Computed values

crystal & space group & system & method & result & lab value \\
\hline
Mg$_{2}$BN$_{2}$Cl & C2/c & - & diffusion Monte Carlo on cohesion (with LDA's fixed nodes) & DMC atomization energy per atom 4.77 eV/atom & - \\
calcium palladium phosphide Ca$_{3}$Pd$_{4}$P$_{4}$ & Pmmm & - & GGA-PBEsol & ω$_{ln}$ 18.4 meV; London penetration depth λ$_{L}$ in the clean limit 72 nm; clean-limit coherence length 2233 nm; λ⟨ω²⟩ 200 meV² & - \\
lithium thallium chloride LiTlCl$_{2}$ & Cmcm & - & HSE & calculated minimum direct band gap 4.60 eV & - \\
zirconium nickel arsenide ZrNi$_{4}$As$_{2}$ & P4$_{2}$/mnm & (211) facet & r²SCAN & electron work function 4.51 eV & - \\
Li2ZnGeS4 & I-42m & - & r²SCAN & ΔH$_{f}$ -1.02 eV/atom & - \\
strontium ruthenium oxide Sr$_{3}$RuO$_{6}$ & R$\bar{3}$ & - & r²SCAN & magnetization M 0.20 μB per atom & - \\
thorium tetraboride & P4/mbm & - & r²SCAN & elastic shear modulus 187 GPa; modulus of elasticity in tension 431 GPa & Young's modulus 148 GPa (ThB4 type) \\
Al$_{3}$Si$_{2}$P$_{3}$ & R3m & - & r²SCAN & elastic shear modulus 53 GPa; modulus of elasticity in tension 132 GPa & - \\